DFT results

KO₈Os₂Tl (#12) was studied in r2SCAN meta-GGA, where its magnetization M equals 0.00 μB per atom.